1. Si5GeN8 (space group Pm), +4.5% biaxial strain in the (001) plane, other dimensions held: GGA-PBE harmonic average of the effective mass of holes over crystal directions 1.096 m_e, energy relative to the unstrained structure 66.80 meV/atom, mean in-plane normal stress in the tension-positive convention 19.99 GPa